monoclinic Ti₂PbO₅ (C2) by GGA-PBEsol → m_e* 1.82 m_0